In2AlGaN4 in P3m1 by GGA-PBE (remark: doubtful: it includes the strain energy of another functional's geometry) → ΔH_mix relative to InGaN2 (P3m1) and InAlN2 (P3m1) 1.883 meV/atom